First-principles data

Compound	System	Method	Remark	E_ads of the molecule (negative = bound) [eV]
amorphous Si3N4 with 4.3 NH2 and 4.3 NH per nm², carrying the product of N-H* + Mo(NMe2)4 → N-Mo(NMe2)3* + HNMe2	H2 adsorbed, 1.16 nm² cell	optB88-vdW//r2SCAN+rVV10	not checked against measurements; one patch of a glass that a learned potential made; the reference surface relaxed to a lower form; the slab has a lower form	-0.05
Cu(111) (clean surface)	HfCl4 adsorbed on a full inhibitor layer of trichloro(propyl)silane (bound by Si(nPr)Cl3 → SiC3H7Cl2* + Cl*; 2.0 per nm²), 1.48 nm² cell	optB88-vdW//r2SCAN+rVV10	not checked against measurements; the adsorbed precursor has a lower state, perhaps behind a barrier	-0.58